First-principles data

With r²SCAN, we obtain for NpAgLi₂Se₄ (P2/m) a N(EF) of 0.37 per eV per atom.